DFT results

compound & system & functional & remark & Fermi level above the conduction band edge (undoped host with as many electrons in rigid bands) [eV] & density of states at the Fermi level (undoped host with as many electrons in rigid bands) [per eV per cm³] \\
\hline
Ge (Fd-3m) with Te on 1.56% of the Ge sites (6.8×10²⁰ cm⁻³) & periodic array of neutral dopants, at the undoped r2SCAN lattice, no spin-orbit coupling, conduction band edge taken at L & r2SCAN & not checked against measurements & 0.530 & 7.2e+21 \\